crystal, symmetry, theory, heat of formation [eV atom⁻¹], experiment
intermetallic SrCaPb, Pnma, r2SCAN+rVV10, -0.76, -
sodium barium oxide (Na2BaO), P4/nmm, DFT (PBEsol), -1.25, -
lithium platinum telluride (Li2PtTe), Cmcm, r2SCAN+rVV10, -0.73, -
thallium chloride (TlCl), Fm-3m, DFT (r2SCAN), -1.17, "TlCl (Pm-3m): formation enthalpy = -204.1 kJ/mol, or -1.058 eV/atom (298 K)"
scandium indium oxide (Sc3InO), Pm-3m, DFT (LDA), -1.74, -
rubidium potassium bromide (RbKBr2), Fm-3m, r2SCAN+rVV10, -1.96, -
cesium thallium iodide (CsTlI3), Cm, DFT (r2SCAN), -0.96, -
barium copper arsenide (BaCuAs), P6_3/mmc, r2SCANh, -0.95, -